Simulation summary

KBa₄Bi₃O (I4/mcm, tetragonal); r2SCAN+D3(BJ)-ATM; bulk modulus: 27 GPa
zinc-blende GaAs (F-43m); PBEsol; bulk modulus: 70 GPa; vs measured: bulk modulus 75.4 GPa (single crystal, 298 K, from single-crystal elastic constants)
CdZnSe2 (P3m1); vdW-DF2; bulk modulus: 41 GPa
Ga3Al3AsP5 (P1); PET-OMat-S (machine-learned potential); bulk modulus: 76 GPa
ordered Si₀.₅Ge₀.₅ (R-3m, rhombohedral); PBE; bulk modulus: 74 GPa
MnCo3 (P4/mmm); PET-OMat-S (machine-learned potential); bulk modulus: 148 GPa
B2 SrCd; SevenNet-l3i5 (machine-learned potential); bulk modulus: 23 GPa
HfSnS₄ (P-3m1, trigonal), with the lattice vectors of HfSnSe₄; rev-vdW-DF2; bulk modulus: 12 GPa
LiBiH₆ (R-3, rhombohedral); PBEsol; bulk modulus: 20 GPa
ordered Sc₀.₅In₀.₅N (P4/mmm, tetragonal); MACE-MPA-0 (machine-learned potential); bulk modulus: 181 GPa
Ru (Fm-3m, cubic); SevenNet-l3i5 (machine-learned potential); bulk modulus: 318 GPa; vs measured: Ru (hcp, P63/mmc): bulk modulus 320.8 GPa
In₃GaN₃As (P3m1, trigonal); PET-OMAD-S (machine-learned potential) (remark: doubtful: the cell is unstable against strain in DFT); bulk modulus: 101 GPa